Calculations on ZnCdMg₂Se₄ (Cm) with GW (G₀W₀@r2SCAN) yield a calculated band gap of 2.58 eV.

With DFT-PBEsol, we obtain for Ga₆Co₅ (Immm) a mean density of states in a window of roughly ±0.4 eV centred on EF of 0.536 states/eV per atom.

Calculations on a slab cut parallel to the (110) plane of Mn₃Ta₂Hf (film thickness ~9 Å) with DFT-r2SCAN yield a mean density of states in a window of roughly ±0.2 eV centred on EF of 0.704 states/eV per atom, a degree of spin polarisation around EF of -46.03 % and a highest spin magnetic moment among all atomic sites of 2.982 Bohr magnetons.

With DFT-HSE06, we obtain for the (101) surface plane of Ga₄ZnMn₅ (P4/mmm) (t_film = 7.9 Å) a mean density of states in a window of roughly ±0.2 eV centred on EF of 0.339 states/eV per atom, a degree of spin polarisation around EF of -10.37 % and a highest spin magnetic moment among all atomic sites of 4.375 Bohr magnetons.

With DFT-r2SCAN, we obtain for the (110) surface plane of AlCu₄Y₅ (P4/mmm) (t_film = 4.9 Å) a ⟨dNN⟩ of 2.772 Å, a distance between the top and bottom atomic planes of the slab of 2.908 Å and a shortest interatomic distance d_min of 2.719 Å.

Calculations on Y₃Li (P6₃/mmc) with r2SCAN-L (remark: doubtful: it includes the strain energy of another functional's geometry) yield a formation enthalpy of 0.20 eV per atom.

With OFR2, we obtain for a neutral vacant Nb site (Va_Nb) in W₆NbTa (P4/mmm) (vs. pure elements, 32 atoms/cell) (remark: doubtful: it includes the strain energy of another functional's geometry) an energy of formation of 4.47 eV.

Calculations on a 2D slab of ReZrS₄ (C2/m) (2L) with DFT (LDA) yield a mean density of states in a window of roughly ±0.2 eV centred on EF of 0.391 states/eV per atom.

Calculations on the (110) surface plane of Rh₃Nb₂Mg (P4/mmm) (t_film = 8.3 Å) with BEEF-vdW (remark: doubtful: it includes the strain energy of another functional's geometry) yield an E_surf of 1.98 J/m2.

With optB88-vdW, we obtain for a neutral vacant In site (Va_In) (site 1 of 3) in Sn₂In₅ (C2/m) (supercell of 28 atoms) a mean density of states in a window of roughly ±0.4 eV centred on EF of 0.474 states/eV per atom.

Calculations on La substituting for Sc (site 2 of 2) in Sc2S3 (Fddd) (1 in 16) with HISS yield a calculated maximum gap around the Fermi energy of 2.565 eV and a calculated E_gap (HOMO-LUMO) of 2.565 eV. Experiment gives undoped Sc2S3 (Fddd) a band gap of 2.78 eV.

Calculations on the (11-20) surface plane of Ga₂Ni₂ScLa (P-3m1) (t_film = 8.5 Å) with DFT-PBEsol yield an E_surf of 1.55 J/m2.

Calculations on the (10-10) surface of Co2Ga2Ge (P-3m1) (13.7 Å film) with HISS+SOC (remark: doubtful: the cells may be in different spin or electronic states, so their differences needn't come from the stated change) yield a mean density of states in a window of roughly ±0.2 eV centred on EF of 0.443 states/eV per atom.

Calculations on the (10-10) surface plane of Sn₂Ga₃CoLa₃ (P-62m) (t_film = 6.4 Å) with DFT-PBEsol yield a work function Φ of 3.44 eV.

Calculations on an Al substitutional (Al_W) in body-centered cubic W (1-in-32 replacement) with optB88-vdW yield a mean density of states in a window of roughly ±0.4 eV centred on EF of 0.440 states/eV per atom.

Calculations on the (100) surface plane of ZnCd₂S₂Te (Imm2) (t_film = 8.3 Å) with sX-LDA yield a calculated band gap of 1.98 eV.